First-principles data

GW (G0W0 from LDA) run on cubic perovskite barium titanium oxide finished: theoretical band gap = 3.13 eV; vs measured: band gap 3.41 eV (thermal gap from high-temperature equilibrium conductivity (above 600 C), conductivity minimum vs PO2)
DFT (PBE) run on TiMo3Se4Te4 (space group P3m1) finished: theoretical band gap = 0.00 eV